DFT results

DFT (r2SCAN) predicts that trigonal Zr4CuAl7 (P-3m1) has an average formation energy E_f for a vacancy set of 1.98 eV.
DFT (r2SCAN) predicts that tetragonal Ta3Ru8Al5 (P4/mmm) has an average formation energy E_f for a vacancy set of 2.87 eV.